{"formula": "ZnCo(PO₄)(OH)", "sg": "P1̄, #2", "case": "at 300 K", "xc": "r²SCAN+U", "a-axis phonon thermal conductivity κph [W/m·K]": 4.8, "lattice thermal conductivity along [010] [W/m·K]": 5.4, "phonon thermal conductivity parallel to c [W/m·K]": 3.4}